Computed values

compound & space group & method & remark & result \\
\hline
CuKS & No. 63 & DFT-PBEsol & - & hole effective mass (harmonic mean over directions) 0.234 m₀; arithmetic mean of the Voigt and Reuss shear moduli 29.45 GPa; Hill-averaged Young's modulus 73.31 GPa; Poisson's ratio (Voigt–Reuss–Hill average) 0.245; longitudinal wave speed c$_{L}$ in a polycrystal 4.952 km s⁻¹ \\
SnTlF$_{3}$ & No. 148 & rVV10 & - & hole effective mass (harmonic mean over directions) 2.798 m₀; arithmetic mean of the Voigt and Reuss shear moduli 3.87 GPa; Hill-averaged Young's modulus 11.03 GPa; C$_{11}$ 34.29 GPa; C$_{12}$ 30.37 GPa \\
Al$_{4}$SrS$_{7}$ & No. 15 & DFT (LDA) & doubtful & hole effective mass (harmonic mean over directions) 0.948 m₀ \\
Sn$_{3}$As$_{2}$P & No. 12 & r2SCAN+rVV10 & - & hole effective mass (harmonic mean over directions) 0.177 m₀; maximum zone-centre phonon frequency ω$_{max}$ of the modelled cell 303.4 cm-1; ΔE$_{mix}$ vs. C2/m SnP and C2/m SnAs 2.443 meV/atom \\
ordered Cd$_{0.25}$Hg$_{0.5}$Zn$_{0.25}$S & No. 38 & DFT (r2SCAN) & - & hole effective mass (harmonic mean over directions) 0.230 m₀; maximum zone-centre phonon frequency ω$_{max}$ of the modelled cell 306.6 cm-1 \\
BeMgSi$_{2}$As$_{4}$ & No. 82 & DFT-PBEsol & - & hole effective mass (harmonic mean over directions) 0.250 m₀; arithmetic mean of the Voigt and Reuss shear moduli 38.22 GPa; Hill-averaged Young's modulus 97.30 GPa; C$_{11}$ 106.8 GPa; C$_{12}$ 51.48 GPa \\
KNa$_{2}$At$_{3}$ & No. 164 & DFT (LDA) & - & hole effective mass (harmonic mean over directions) 0.592 m₀ \\
ordered Cs$_{0.25}$Rb$_{0.5}$K$_{0.25}$I & No. 65 & DFT (LDA) & - & hole effective mass (harmonic mean over directions) 0.848 m₀; arithmetic mean of the Voigt and Reuss shear moduli 7.41 GPa; Hill-averaged Young's modulus 19.57 GPa; maximum zone-centre phonon frequency ω$_{max}$ of the modelled cell 130.3 cm-1; Poisson's ratio (Voigt–Reuss–Hill average) 0.321; longitudinal wave speed c$_{L}$ in a polycrystal 2.650 km s⁻¹ \\
Rb3Sc2AlSb3H3 & R3 & WC & doubtful & hole effective mass (harmonic mean over directions) 2.348 m₀ \\
MgHgC4N4S4 & I-4 & OFR2 & doubtful: it relaxed to a cell whose proportions differ from the given one's by over 8% & hole effective mass (harmonic mean over directions) 3.216 m₀ \\
HfCdN$_{2}$ & No. 141 & DFT-PBEsol & - & hole effective mass (harmonic mean over directions) 0.591 m₀; arithmetic mean of the Voigt and Reuss shear moduli 90.67 GPa; Hill-averaged Young's modulus 234.2 GPa; C$_{11}$ 355.4 GPa; C$_{12}$ 171.0 GPa \\
KICl & No. 8 & HISS & doubtful & hole effective mass (harmonic mean over directions) 1.304 m₀ \\